When ordered Ga0.75Al0.25N (P-43m) is calculated with GFN1-xTB (tight binding), the mean atomic volume is 13 Å^3/atom.
When Al4HfGeSi2O14 (Cm) is calculated with HSE, the calculated energy gap is 5.9 eV.
We ran GLLB-SC on inverse spinel MgGa2O4 (Imma) (-2.4% uniaxial deformation along [010]) and found that its CBM effective mass is 0.32 m0.
We ran GGA-PBE on CoFe (R-3m) (initial structure: R-3m) and found that its unit-cell parameter a is 2.513 Å, its lattice parameter c is 24.97 Å, its density is 8.374 g/cm3, its ⟨d_NN⟩ is 2.487 Å and its d_min(Co–any atom) is 2.461 Å. Experimentally, CoFe (phase not stated) has a density of 8.3 g/cm³ (Permendur, nominal 50% Co).